Computed values

orthorhombic Ba₂OSe (space group Pnma)
functional: r²SCAN+rVV10
mean Ba on-site force constant: 88 N/m
mean O on-site force constant: 72 N/m
mean Se on-site force constant: 66 N/m

orthorhombic ZnCrRhO₄ (space group Imma), at 600 K
functional: r²SCAN+U
median heat-carrier MFP: 100 nm
κ-weighted median phonon speed: 3.4 km/s
median heat-carrier lifetime: 24 ps

SrCaAuBi (space group F-43m)
functional: HSE06 hybrid DFT
high-frequency relative permittivity: 28.7
refractive index: 5.36
birefringence Δn: 0.000
sub-bandgap reflectance: 0.470
electronic polarizability: 24.8 Å³ per formula unit

Lu2SiO5 (space group P21/c), electrons
functional: r²SCAN with spin–orbit coupling
thermoelectric power at 900 K and a carrier density of 1e+18 cm⁻³: -543 μV K⁻¹
thermoelectric power at 900 K and a carrier density of 1e+19 cm⁻³: -346 μV K⁻¹
thermoelectric power at 900 K and a carrier density of 1e+20 cm⁻³: -162 μV K⁻¹

rhombohedral AsP (space group R3̄m), at 600 K
functional: r²SCAN+rVV10
remark: metallic, and in good metals electrons carry most of the heat; the lattice part leaves out scattering by electrons, so may be too high
κph: 8.5 W/m-K
kL (no isotope scattering): 8.5 W/m-K
lattice thermal conductivity κL for 100 nm grains: 6.4 W/m-K
lattice contribution to the thermal diffusivity: 4.3 mm²/s
CV/V: 1.98 MJ/(m³ K)
anharmonic phonon line width in % of frequency (heat-capacity-weighted average): 1.5

NASICON-type NaSn₂(PO₄)₃ (space group R3̄), electrons as charge carriers
functional: r²SCAN with spin–orbit coupling
thermoelectric power at 300 K and a carrier density of 1e+18 cm⁻³: -407 μV K⁻¹
thermoelectric power at 300 K and a carrier density of 1e+19 cm⁻³: -216 μV K⁻¹
thermoelectric power at 300 K and a carrier density of 1e+20 cm⁻³: -70 μV K⁻¹

monoclinic InTeSe₃ (space group P2₁/m)
functional: HSE06 with spin–orbit coupling
S (undoped, 300 K): 1 μV K⁻¹
S (undoped, 600 K): 6 μV K⁻¹
S (undoped, 900 K): 13 μV K⁻¹

Si (space group C2/m), at 600 K
functional: r2SCAN meta-GGA
cutoff frequency for 50% of the phonon heat transport: 90 cm^-1
cutoff frequency for 90% of the phonon heat transport: 207 cm^-1

tetragonal BaCu₂O₂ (space group I4₁/amd), p-type conduction
functional: r²SCAN with spin–orbit coupling
thermoelectric power at 600 K and a carrier density of 1e+18 cm⁻³: 686 μV K⁻¹
thermoelectric power at 600 K and a carrier density of 1e+19 cm⁻³: 488 μV K⁻¹
thermoelectric power at 600 K and a carrier density of 1e+20 cm⁻³: 296 μV K⁻¹
thermoelectric power at 600 K and a carrier density of 1e+21 cm⁻³: 138 μV K⁻¹

rhombohedral hafnium(IV) sulfide (space group R3̄m)
functional: r²SCAN with spin–orbit coupling
remark: The undoped crystal's own electrons and holes change the coefficient by 10 μV/K or more up to 10¹⁸ per cm³ at 900 K, and the second set's often at heavier doping and lower temperature too. Those values hang on the gap, and on giving electrons and holes the same relaxation time. r2SCAN usually makes a gap too narrow. HSE06 gives these bands a gap of 1.80 eV
S (undoped, 600 K): -227 μV K⁻¹
S (undoped, 900 K): -157 μV K⁻¹

orthorhombic CuSi (space group Immm)
functional: r2SCAN meta-GGA
Drude plasma frequency: 6.6 eV
root-mean-square Fermi velocity: 0.97 ×10⁶ m/s
DOS at EF summed over both spin channels: 0.24 per eV per atom
EPC constant λ: 0.30
transport electron-phonon coupling constant: 0.30
phonon energy at 50% of the integrated transport EPC strength λtr: 20 meV

rhombohedral BiTa₃(PO₄)₆ (space group R3)
functional: r2SCAN meta-GGA
high-frequency relative permittivity: 3.15
ionic contribution to the dielectric constant: 7.06
refractive index: 1.78
birefringence Δn: 0.028
sub-bandgap reflectance: 0.078
electronic polarizability: 49.5 Å³ per formula unit

monoclinic Sr₂IrTaO₆ (space group C2/m)
functional: r2SCAN meta-GGA
Froehlich coupling parameter of the electron polaron: 1.60
electron-polaron binding energy Eb: 99 meV
average ħω_LO: 61 meV

CaZn2WN4 (space group Pmn21)
functional: r2SCAN meta-GGA
cohesive energy with SOC: 4.68 eV/atom

tetragonal CdBeSe₂ (space group I4̄2d), at 300 K
functional: r2SCAN meta-GGA
median heat-carrier MFP: 160 nm
κ-weighted median phonon speed: 2.2 km/s
median heat-carrier lifetime: 72 ps

AgIn5Se8 (space group P-42m)
functional: r²SCAN+rVV10 and r²SCAN
remark: signs depend on the cell's orientation
piezoelectric coefficient d14: -12.8 pC/N
piezoelectric coefficient d36: -9.8 pC/N

Ba5Ru2O9Cl2 (space group P63/mmc)
functional: r2SCAN meta-GGA
remark: without LO-TO splitting
highest-frequency Γ mode without LO–TO splitting: 765 cm^-1

monoclinic BaSrHfZrO₆ (space group P2₁)
functional: r2SCAN meta-GGA
remark: without LO-TO splitting
highest-frequency Γ mode without LO–TO splitting: 810 cm^-1

C2H3O7PU (space group P21/c)
functional: r²SCAN+rVV10
F_vib(50 K): 143 meV/atom
F_vib(100 K): 142 meV/atom
F_vib(200 K): 134 meV/atom
F_vib(298 K): 120 meV/atom
F_vib(600 K): 54 meV/atom
F_vib(1000 K): -80 meV/atom

orthorhombic sodium tetrachlorogallate (space group P2₁2₁2₁)
functional: HSE06 hybrid DFT
high-frequency relative permittivity: 2.65
refractive index: 1.63
birefringence Δn: 0.011
sub-bandgap reflectance: 0.057
electronic polarizability: 12.6 Å³ per formula unit

orthorhombic dialuminum triselenide (space group Imm2), at 300 K
functional: r²SCAN+rVV10
median heat-carrier MFP: 50 nm
κ-weighted median phonon speed: 2.2 km/s
median heat-carrier lifetime: 22 ps

monoclinic CrSnF₄ (space group C2/c)
functional: r²SCAN+U
single-axis rms displacement u_rms (Cr, 0 K): 0.046 Å
single-axis rms displacement u_rms (Sn, 0 K): 0.043 Å
single-axis rms displacement u_rms (F, 0 K): 0.069 Å

trigonal BaBiNbO₆ (space group P3̄1c)
functional: HSE06 hybrid DFT
high-frequency relative permittivity: 4.03
refractive index: 2.01
birefringence Δn: 0.386
sub-bandgap reflectance: 0.112
electronic polarizability: 17.9 Å³ per formula unit

tetragonal potassium tetrahydridoborate
functional: r2SCAN meta-GGA
maximum phonon frequency: 2410 cm^-1
maximum ωLO(Γ): 2410 cm^-1
average phonon wavenumber: 967 cm^-1
θD (from mean phonon frequency): 1856 K
largest gap in the phonon spectrum: 1081 cm^-1
energy of zero-point lattice vibrations: 179.9 meV/atom

AlNbO4 (space group C2/m), holes
functional: HSE06 with spin–orbit coupling
remark: The holes are so heavy that they may hop rather than move in bands, which the calculation assumes
thermoelectric power at 300 K and a carrier density of 1e+18 cm⁻³: 720 μV K⁻¹
thermoelectric power at 300 K and a carrier density of 1e+19 cm⁻³: 521 μV K⁻¹
thermoelectric power at 300 K and a carrier density of 1e+20 cm⁻³: 323 μV K⁻¹
thermoelectric power at 300 K and a carrier density of 1e+21 cm⁻³: 127 μV K⁻¹

orthorhombic Sr₄CrTaO₈ (space group Cmmm), at 600 K
functional: r²SCAN+U
lattice contribution to the thermal conductivity parallel to a: 2.5 W/m-K
lattice thermal conductivity along the b axis: 2.0 W/m-K
lattice thermal conductivity along [001]: 2.3 W/m-K

hexagonal Zn₄InGaO₇ (space group P6₃/mmc), at 300 K
functional: r2SCAN meta-GGA
cubic anharmonicity of the forces at classical thermal amplitudes as a percentage of the harmonic term: 18
four-phonon scattering as a percentage of all scattering of heat-carrying phonons: 8
Wigner coherence term as a percentage of total κL: 1

orthorhombic YRhGe (space group Pnma)
functional: r2SCAN meta-GGA
superconducting gap Δ: 0.027 meV
λL: 77 nm
ξ: 2300 nm
renormalized Sommerfeld coefficient γ0(1 + λep): 3.8 mJ/(K² mol of formula units)
DOS at EF summed over both spin channels: 0.39 per eV per atom
Drude plasma frequency: 3.0 eV

rhombohedral Bi₂MgHfO₆ (space group R3)
functional: r2SCAN meta-GGA
high-frequency relative permittivity: 5.16
ionic contribution to the dielectric constant: 30.4
refractive index: 2.27
birefringence Δn: 0.057
sub-bandgap reflectance: 0.151
electronic polarizability: 18.8 Å³ per formula unit

BaMg2Al2N4 (space group Cm), electrons
functional: r²SCAN with spin–orbit coupling
thermoelectric power at 900 K and a carrier density of 1e+18 cm⁻³: -654 μV K⁻¹
thermoelectric power at 900 K and a carrier density of 1e+19 cm⁻³: -456 μV K⁻¹
thermoelectric power at 900 K and a carrier density of 1e+20 cm⁻³: -263 μV K⁻¹
thermoelectric power at 900 K and a carrier density of 1e+21 cm⁻³: -97 μV K⁻¹

rhombohedral CdGa₄As₄Se (space group R3m), electrons as charge carriers
functional: r²SCAN with spin–orbit coupling
thermoelectric power at 300 K and a carrier density of 1e+18 cm⁻³: -136 μV K⁻¹
thermoelectric power at 300 K and a carrier density of 1e+19 cm⁻³: -42 μV K⁻¹

tetragonal Li₄RhH₄ (space group I4/m)
functional: r2SCAN meta-GGA
Tc using a Morel–Anderson pseudopotential μ* of 0.10: 0.34 K
Tc using a Morel–Anderson pseudopotential μ* of 0.16: 0.00 K